Simulation summary

With r2SCAN+rVV10, we obtain for InSnSbSe (R3m) a density of states at the Fermi level of 0.057 per eV per atom.
With r2SCAN meta-GGA, we obtain for Cu<sub>2</sub>Ba<sub>3</sub>O<sub>4</sub>Cl<sub>2</sub> (No. 51) a ΔE<sub>f</sub> of -2.19 eV atom⁻¹.
Calculations on La3SnC (Pm-3m) with r2SCAN meta-GGA yield a plasma frequency of 2.97 eV, an rms Fermi velocity ⟨v_F²⟩^(1/2) of 4.46 ×10⁵ m/s and a product of electrical resistivity ρ and carrier mean free path λ of 24.8 ×10⁻¹⁶ Ω m².
With r2SCAN meta-GGA, we obtain for GaPt<sub>2</sub>MgCa (No. 119) a density of states at the Fermi level of 0.36 per eV per atom.
Calculations on Ni<sub>2</sub>Ag<sub>3</sub>F<sub>7</sub> (No. 139) with r2SCAN+U yield a largest local spin moment inside an integration sphere of 1.72 Bohr magnetons.
With r2SCAN meta-GGA, we obtain for SmSbO<sub>4</sub> (No. 14) an electron effective mass m<sub>e</sub>* along the b direction of 0.48 m₀, an electron effective mass along a direction 8° from the reciprocal axis c* of 0.54 m₀ and an effective mass of electrons at an angle of 8° to the crystallographic a axis of 0.68 m₀.
Calculations on Mg5NiAg4 (P4/mmm) with r2SCAN meta-GGA yield a plasma frequency of 7.36 eV, an rms Fermi velocity ⟨v_F²⟩^(1/2) of 10.3 ×10⁵ m/s, a product of electrical resistivity ρ and carrier mean free path λ of 9.76 ×10⁻¹⁶ Ω m², a minimum plasma frequency of 6.98 eV, a largest principal plasma frequency of 7.55 eV and a resistivity × MFP along the best axis of 9.12 ×10⁻¹⁶ Ω m².
Calculations on Sn<sub>4</sub>Ni<sub>2</sub>La<sub>3</sub> (No. 12) with r2SCAN meta-GGA yield a DOS(E<sub>F</sub>) (with SOC) of 0.56 per eV per atom.
Calculations on CrNi15Sb4 (P4/mmm) with r2SCAN meta-GGA yield a V/N of 12.3 Å³ per atom.
With r2SCAN meta-GGA, we obtain for CoMnTiHf (No. 216) a Bader partial charge averaged over Hf sites of 1.21 e, a Bader partial charge averaged over Ti sites of 1.26 e, a Bader partial charge averaged over Mn sites of -1.11 e and a Bader partial charge averaged over Co sites of -1.36 e.
With r2SCAN+rVV10, we obtain for CdNdCsTe<sub>3</sub> (No. 63) a Cs-site V<sub>zz</sub> of 2.06 ×10²¹ V/m², a cesium electric field gradient (EFG) asymmetry parameter of 0.33, an abs(C<sub>Q</sub>) for Cs of 0.171 MHz, a maximum cesium nuclear quadrupole resonance (NQR) frequency of 0.036 MHz, a Cd-site V<sub>zz</sub> of -5.30 ×10²¹ V/m² and a cadmium electric field gradient (EFG) asymmetry parameter of 0.36.
Calculations on AuHf<sub>2</sub>Sb<sub>3</sub> (No. 115) with r2SCAN meta-GGA yield an antimony 5p occupation number per atom of 3.6 and an antimony 5p band centre (filled states only, Fermi level at zero) of -2.97 eV.
Calculations on thiourea (CH4N2S) (Pnma) with r2SCAN+rVV10 yield a Pugh's ductility index (B/G) of 2.34, a P-wave velocity V<sub>P</sub> of 3.57 km/s, a sound velocity v<sub>T</sub> (shear mode) of 1.86 km/s, a mean sound speed of 2.09 km/s, a Debye characteristic temperature of 285 K and a κ<sub>ph</sub>,min of 0.86 W m⁻¹ K⁻¹.
With r2SCAN meta-GGA, we obtain for Al<sub>8</sub>AuRh<sub>2</sub> (No. 12) a wavelength at the reflectance minimum of 610 nm and a reflectance at the local minimum of the reflection spectrum of 52 %.
Calculations on CsAg(NO3)2 (C2/m) with r2SCAN+SOC yield an energy separation of the spin-split valence bands of 0.00 meV, a coefficient α of the SOC-induced valence-band spin splitting of 0.00 eV Å, a CB spin splitting of 0.00 meV and a linear spin-splitting coefficient of the conduction band of 0.00 eV Å.
With r2SCAN meta-GGA, we obtain for TiNiRhPd (Pmmm) a stiffness coefficient c<sub>44</sub> of 148 GPa, a stiffness coefficient c<sub>55</sub> of 130 GPa and a stiffness coefficient c<sub>66</sub> of 138 GPa.
Calculations on In<sub>2</sub>CdAg<sub>2</sub> (No. 12) with r2SCAN meta-GGA yield a ΔE<sub>f</sub> of -0.05 eV atom⁻¹.
Calculations on SnNi<sub>2</sub>Hf<sub>2</sub>Ge (No. 6) with r2SCAN meta-GGA yield a ΔE<sub>f</sub> of -0.72 eV atom⁻¹.
With r2SCAN meta-GGA, we obtain for IrZnSr<sub>3</sub>O<sub>6</sub> (No. 15) a saturation magnetisation μ_0M_s of 0.078 T.
With r2SCAN meta-GGA, we obtain for Fe4NiPd2Pt2 (C2/m) a ΔE<sub>f</sub> of -0.17 eV atom⁻¹.
Calculations on Ag<sub>2</sub>KSb<sub>2</sub> (No. 12) with r2SCAN+rVV10 yield an imaginary dielectric function ε<sub>2</sub> (interband only) at 3 eV of 7.6 and an imaginary dielectric function ε<sub>2</sub> (interband only) at 5 eV of 7.2.
Calculations on AgTiB (No. 164) with r2SCAN meta-GGA yield a titanium 3d occupation number per atom of 2.9, a titanium 3d band centre (filled states only, Fermi level at zero) of -2.08 eV, a silver 4d occupation number per atom of 9.8, a silver 4d band centre (filled states only, Fermi level at zero) of -4.82 eV, a boron 2p occupation number per atom of 2.6 and a boron 2p band centre (filled states only, Fermi level at zero) of -5.04 eV.
Calculations on Sn<sub>3</sub>GaIr<sub>2</sub>Ca<sub>2</sub> (No. 8) with r2SCAN meta-GGA yield a density of states at the Fermi level of 0.40 per eV per atom.
Calculations on ScCoNiGa (F-43m) with r2SCAN meta-GGA yield a wavelength at the reflectance minimum of 390 nm and a reflectance at the local minimum of the reflection spectrum of 36 %.